Computed values

| Crystal | Case | Functional | Remark | Relative energy vs. surface H [eV] |
|---|---|---|---|---|
| Mo(100) with subsurface interstitial H | most favorable subsurface site in the 2.15–4.3 Å depth range for the most weakly adsorbed atom at a coverage of 15.1 H atoms per nm² (12 per supercell), the rest left on the surface | r2SCAN+rVV10 on rescaled rev-vdW-DF2 geometries | the same calculation in rev-vdW-DF2 missed its lab check on pure metals | 1.14 |